First-principles data

| Compound | Space group | Theory | Result |
|---|---|---|---|
| spodiosite-type Ca2(PO4)Cl | - | DFT (r2SCAN) | electron effective mass mn* (density of states) 0.56 m₀; effective conduction band density of states (300 K) 1.1e+19 per cm³; energy offset of the second conduction band from the first 0.52 eV; hole effective mass mp* 2.2 m₀; effective hole mass for density of states calculations 3.9 m₀; VB effective density of states at 300 K 1.9e+20 per cm³ |
| Cr1 In2 O6 V1 | R3 | r2SCAN+U | electron effective mass mn* (density of states) 0.69 m₀; effective conduction band density of states (300 K) 1.5e+19 per cm³; energy offset of the next same-spin conduction band 0.30 eV; ΔE from CBM to opposite-spin CBM 0.18 eV; hole effective mass mp* 7.3 m₀; effective hole mass for density of states calculations 14 m₀ |
| Ag1 Cl5 Cs1 Pm1 | C2/c | r2SCAN+rVV10 | electron effective mass mn* (density of states) 0.73 m₀; effective conduction band density of states (300 K) 1.6e+19 per cm³; energy offset of the second conduction band from the first 0.45 eV; hole effective mass mp* 2.6 m₀; effective hole mass for density of states calculations 2.2 m₀; VB effective density of states at 300 K 8.4e+19 per cm³ |
| Ga1 Ge2 Nd1 O7 | P21/c | DFT (r2SCAN) | electron effective mass mn* (density of states) 0.38 m₀; effective conduction band density of states (300 K) 5.8e+18 per cm³; energy offset of the second conduction band from the first 1.26 eV; hole effective mass mp* 4.2 m₀; effective hole mass for density of states calculations 6.3 m₀; VB effective density of states at 300 K 4e+20 per cm³ |
| La2 O7 Pt2 | Fd-3m | DFT (r2SCAN) | electron effective mass mn* (density of states) 1.9 m₀; effective conduction band density of states (300 K) 6.5e+19 per cm³; energy offset of the second conduction band from the first 0.00 eV; hole effective mass mp* 2.1 m₀; effective hole mass for density of states calculations 6.8 m₀; VB effective density of states at 300 K 4.5e+20 per cm³ |
| PbHfCl6 | P-31c | r2SCAN+rVV10 | electron effective mass mn* (density of states) 19 m₀; effective conduction band density of states (300 K) 2e+21 per cm³; energy offset of the second conduction band from the first 0.00 eV; hole effective mass mp* 3.5 m₀; effective hole mass for density of states calculations 8.2 m₀; VB effective density of states at 300 K 5.8e+20 per cm³ |
| lead diselenite | P21/c | DFT (r2SCAN) | electron effective mass mn* (density of states) 4.0 m₀; effective conduction band density of states (300 K) 2e+20 per cm³; energy offset of the second conduction band from the first 0.00 eV; hole effective mass mp* 1.9 m₀; effective hole mass for density of states calculations 3.2 m₀; VB effective density of states at 300 K 1.4e+20 per cm³ |
| K2 N4 P1 V1 | I-4 | DFT (r2SCAN) | electron effective mass mn* (density of states) 6.7 m₀; effective conduction band density of states (300 K) 4.3e+20 per cm³; energy offset of the second conduction band from the first 0.46 eV; hole effective mass mp* 1.0 m₀; effective hole mass for density of states calculations 2.0 m₀; VB effective density of states at 300 K 7.1e+19 per cm³ |
| SrInAlTe4 | P4/nbm | r2SCAN+rVV10 | electron effective mass mn* (density of states) 0.26 m₀; effective conduction band density of states (300 K) 3.4e+18 per cm³; energy offset of the second conduction band from the first 1.47 eV; hole effective mass mp* 0.67 m₀; effective hole mass for density of states calculations 1.9 m₀; VB effective density of states at 300 K 6.6e+19 per cm³ |
| dicobalt trisulfate | Pbcn | r2SCAN+U | electron effective mass mn* (density of states) 10 m₀; effective conduction band density of states (300 K) 7.9e+20 per cm³; energy offset of the next same-spin conduction band 0.00 eV; hole effective mass mp* 6.3 m₀; effective hole mass for density of states calculations 4.6 m₀; VB effective density of states at 300 K 2.5e+20 per cm³ |
| C10H12CoN2O8S2 | C2/c | r2SCAN+rVV10 | electron effective mass mn* (density of states) 13 m₀; effective conduction band density of states (300 K) 1.2e+21 per cm³; energy offset of the next same-spin conduction band 0.00 eV; ΔE from CBM to opposite-spin CBM 0.62 eV; effective hole mass for density of states calculations 15 m₀; VB effective density of states at 300 K 1.5e+21 per cm³ |
| Ba3TaP3O | Pnma | r2SCAN+rVV10 | electron effective mass mn* (density of states) 1.9 m₀; effective conduction band density of states (300 K) 6.5e+19 per cm³; energy offset of the second conduction band from the first 0.00 eV; hole effective mass mp* 1.0 m₀; effective hole mass for density of states calculations 1.3 m₀; VB effective density of states at 300 K 3.9e+19 per cm³ |
| arsenopyrite-type rhodium diphosphide | - | DFT (r2SCAN) | electron effective mass mn* (density of states) 2.0 m₀; effective conduction band density of states (300 K) 6.9e+19 per cm³; energy offset of the second conduction band from the first 0.71 eV; hole effective mass mp* 0.37 m₀; effective hole mass for density of states calculations 1.3 m₀; VB effective density of states at 300 K 3.9e+19 per cm³ |
| K2TlAsCl6 | R3 | r2SCAN+rVV10 | electron effective mass mn* (density of states) 1.8 m₀; effective conduction band density of states (300 K) 6.3e+19 per cm³; energy offset of the second conduction band from the first 0.00 eV; hole effective mass mp* 0.38 m₀; effective hole mass for density of states calculations 0.36 m₀; VB effective density of states at 300 K 5.5e+18 per cm³ |
| Co1 O7 P2 Pd1 | C2 | r2SCAN+U | electron effective mass mn* (density of states) 7.5 m₀; effective conduction band density of states (300 K) 5.1e+20 per cm³; energy offset of the next same-spin conduction band 0.36 eV; hole effective mass mp* 10 m₀; effective hole mass for density of states calculations 11 m₀; VB effective density of states at 300 K 8.7e+20 per cm³ |
| bismuth orthotantalate | Pnna | DFT (r2SCAN) | electron effective mass mn* (density of states) 1.8 m₀; effective conduction band density of states (300 K) 6e+19 per cm³; energy offset of the second conduction band from the first 0.23 eV; hole effective mass mp* 3.1 m₀; effective hole mass for density of states calculations 3.2 m₀; VB effective density of states at 300 K 1.4e+20 per cm³ |
| C12H20Ge2O2 | P21/c | r2SCAN+rVV10 | electron effective mass mn* (density of states) 9.1 m₀; effective conduction band density of states (300 K) 6.9e+20 per cm³; energy offset of the second conduction band from the first 0.00 eV; hole effective mass mp* 2.6 m₀; effective hole mass for density of states calculations 7.4 m₀; VB effective density of states at 300 K 5e+20 per cm³ |
| Ag2 Br6 Ge1 K2 | C2/m | r2SCAN+rVV10 | electron effective mass mn* (density of states) 0.52 m₀; effective conduction band density of states (300 K) 9.4e+18 per cm³; energy offset of the second conduction band from the first 1.05 eV; hole effective mass mp* 1.1 m₀; effective hole mass for density of states calculations 1.7 m₀; VB effective density of states at 300 K 5.7e+19 per cm³ |
| Ba2AcMoO6 | P21/c | r2SCAN+U | electron effective mass mn* (density of states) 0.74 m₀; effective conduction band density of states (300 K) 1.6e+19 per cm³; energy offset of the next same-spin conduction band 0.09 eV; ΔE from CBM to opposite-spin CBM 0.52 eV; hole effective mass mp* 4.5 m₀; effective hole mass for density of states calculations 4.3 m₀ |
| Br8 Fe2 Sr1 Tl1 | P1 | r2SCAN+U+rVV10 | electron effective mass mn* (density of states) 14 m₀; effective conduction band density of states (300 K) 1.3e+21 per cm³; energy offset of the next same-spin conduction band 0.01 eV; ΔE from CBM to opposite-spin CBM 1.94 eV; hole effective mass mp* 13 m₀; effective hole mass for density of states calculations 9.1 m₀ |
| Ba2 Cu2 O5 | Pna21 | DFT (r2SCAN) | electron effective mass mn* (density of states) 9.5 m₀; effective conduction band density of states (300 K) 7.3e+20 per cm³; energy offset of the second conduction band from the first 0.00 eV; hole effective mass mp* 12 m₀; effective hole mass for density of states calculations 22 m₀; VB effective density of states at 300 K 2.6e+21 per cm³ |
| NaLi3(NO3)4 | R32 | DFT (r2SCAN) | electron effective mass mn* (density of states) 4.4 m₀; effective conduction band density of states (300 K) 2.3e+20 per cm³; energy offset of the second conduction band from the first 0.41 eV; hole effective mass mp* 28 m₀; effective hole mass for density of states calculations 14 m₀; VB effective density of states at 300 K 1.3e+21 per cm³ |
| Fr2PbF8 | C2/m | DFT (r2SCAN) | electron effective mass mn* (density of states) 32 m₀; effective conduction band density of states (300 K) 4.6e+21 per cm³; energy offset of the second conduction band from the first 1.50 eV; hole effective mass mp* 10 m₀; effective hole mass for density of states calculations 12 m₀; VB effective density of states at 300 K 9.9e+20 per cm³ |
| Cs2In2(Te4O10)(TeO3)2 | P-1 | DFT (r2SCAN) | electron effective mass mn* (density of states) 5.7 m₀; effective conduction band density of states (300 K) 3.4e+20 per cm³; energy offset of the second conduction band from the first 0.28 eV; hole effective mass mp* 4.9 m₀; effective hole mass for density of states calculations 5.9 m₀; VB effective density of states at 300 K 3.6e+20 per cm³ |